Calculated properties

Compound	System	Functional	Remark	Result
otherwise unpassivated GaAs(110) surface	reaction PH2* + H* → PH* + H2(g) (elimination from an adsorbed fragment; the group's H leaves with the other site's H, and its P atom bonds to that site) at two bonded surface atoms (Ga-PH2 and As-H), 1.35 nm² surface cell	RPBE//r2SCAN+rVV10	not checked against measurements	energy change of reaction, final state = separated products 0.56 eV; ΔE$_{rxn}$ (adsorbed products, before desorption) 0.62 eV; desorption energy of the gaseous product -0.06 eV
reaction H2* → 2 H* on Si-terminated NiSi2(111) precovered with 7.8 H per nm²	surface cell area 1.15 nm²	optB88-vdW//rev-vdW-DF2	not checked against measurements	reaction energy relative to isolated adsorbed species, without coadsorbate interactions 0.32 eV